Calculated properties

| Compound | Functional | Remark | Result |
|---|---|---|---|
| anti-ThCr2Si2-type Gd2BiO2(001)/scheelite-type SrZnF4(001) | r2SCAN+rVV10 with HSE06 band edges | this method failed a lab check: a barrier's change between two metals on one substrate; 4f levels left out | ΦBn 2.09 eV; ΦBp 5.57 eV |
| orthorhombic LiB3O5(100)/tetragonal CuInSe2(101) stack | r2SCAN+rVV10 | - | ideal work of separation 0.545 J m-2; shortest nearest-neighbour distance across the interface 2.22 angstrom; interface dipole barrier -1.24 eV |